amorphous Ga-Zn oxide (Ga:Zn = 1:1), Ga atom (bonded to 4 O; 3.37 Å from the defect) at interstitial H (charge +1; as a hydroxyl; nearest metals Zn at 2.4 Å, Zn at 2.4 Å, Zn at 2.6 Å, Ga at 2.7 Å and Zn at 2.7 Å)
functional: DFT-r2SCAN
remark: not checked against measurements; a learned potential made the glass; includes a lasting rearrangement of the glass; without the cell's charged background, about 0.2 eV higher per unit of positive charge; with the core hole its sign may differ
Ga 1s binding energy shift without final-state effects, relative to the Ga average in the defect-free film: 0.59 eV
Ga 1s binding energy shift without final-state effects, relative to the same atom in the absence of the defect: 0.12 eV

Co in P6₃/mmc, freestanding (0001) thin film (t = 3.96 nm), 20 atomic layers thick, [1-100] transport direction, T = 300 K
functional: DFT-PBEsol
remark: not checked against measurements
ballistic electrical conductance per unit transverse length: 56.2 G₀/nm
ballistic conductance per unit area: 1.10 ×10¹⁵ S/m²
specific ballistic conductance (G/A) divided by its bulk value: 1.01
CRTA conductivity divided by the bulk value at identical τ: 0.997
majority-spin ballistic conductance fraction G_maj/(G_maj + G_min): 42 %